Simulation summary

CoCu in P-3m1 was studied in DFT-PBE, where its density of states within about 0.4 eV of the Fermi level equals 0.670 states/eV per atom, its spin polarisation near the Fermi level equals -49.11 % and its largest spin moment on one atom equals 1.633 μB. AlAsCoCu in Pmn2_1 was studied in DFT-PBEsol, where its density of states within about 0.4 eV of the Fermi level equals 0.456 states/eV per atom. Within DFT-PBEsol, CHf4N3 in C2/m is found to have a density of states within about 0.4 eV of the Fermi level of 0.259 states/eV per atom. Within DFT-PBEsol, CFY2 in R-3m is found to have a density of states within about 0.4 eV of the Fermi level of 0.372 states/eV per atom. Within DFT-PBEsol, C3HfNbTa in P3m1 is found to have a density of states within about 0.4 eV of the Fermi level of 0.282 states/eV per atom. Within DFT-PBEsol, MnPtSeTe in Pmma (1/1 superlattice) (remark: not the ground state) is found to have a density of states within about 0.4 eV of the Fermi level of 0.626 states/eV per atom, a spin polarisation near the Fermi level of -9.26 % and a largest spin moment on one atom of 3.163 μB. Within DFT-PBE, TiTaRu2 in P4/mmm (remark: doubtful) is found to have a density of states within about 0.4 eV of the Fermi level of 0.724 states/eV per atom. Within DFT-PBEsol, Al2BaGa2 in Cmm2 (2/2 superlattice) (remark: doubtful: differences from other cells or methods may come from unequal k-meshes, smearings or other settings) is found to have a density of states within about 0.4 eV of the Fermi level of 0.274 states/eV per atom. Within DFT-PBEsol, CrF2MnN2 in Cmm2 (2/2 superlattice) is found to have a density of states within about 0.4 eV of the Fermi level of 0.298 states/eV per atom, a spin polarisation near the Fermi level of 70.22 % and a largest spin moment on one atom of 2.987 μB. S4SeTe3Zr4 in Cm was studied in PBE+SOC, where its density of states within about 0.4 eV of the Fermi level equals 0.210 states/eV per atom. Within DFT-PBEsol, Ir2RuW in Pmm2 is found to have a density of states within about 0.4 eV of the Fermi level of 0.612 states/eV per atom. Within DFT-PBE, IrPt in P-3m1 (4/4 superlattice) is found to have a density of states within about 0.4 eV of the Fermi level of 1.449 states/eV per atom. S3Se4Sn4Te in P3m1 was studied in r²SCAN+D3(BJ), where its density of states within about 0.4 eV of the Fermi level equals 0.112 states/eV per atom. Within DFT-PBE, GeScSiV in Pm (1/1 superlattice) is found to have a density of states within about 0.4 eV of the Fermi level of 0.596 states/eV per atom. Within DFT-PBEsol, BaSrAl8 in P4/mmm (1 + 1 superlattice) is found to have a density of states within about 0.4 eV of the Fermi level of 0.277 states/eV per atom. Within DFT-r2SCAN, Al2BiIn2P2Sb in Pm (3/3 superlattice) is found to have a density of states within about 0.4 eV of the Fermi level of 0.122 states/eV per atom.